| compound | space group | system | method | mean distance to the nearest neighbour [Å] | distance between the film's outermost nuclei [Å] | shortest distance between two atoms [Å] |
|---|---|---|---|---|---|---|
| PdNiGeSi | P21 | (001) surface, 11.1 Å film | r2SCAN | 2.369 | 9.876 | 2.314 |